Simulation summary

[LDA] perovskite BaZrO3:Sn (4 Sn_Zr per 8 f.u.), single quasirandom configuration, fully relaxed at zero pressure (remark: not checked against measurements): formation energy relative to 0.5 perovskite BaZrO3 + 0.5 perovskite BaSnO3 = -79.2 meV per formula unit